Computed values

[PBEsol] Ni2Ge (P63/mmc), -1% biaxial strain in the (0001) plane: lowest optical phonon at the zone centre (negative if imaginary) = 94.53 cm⁻¹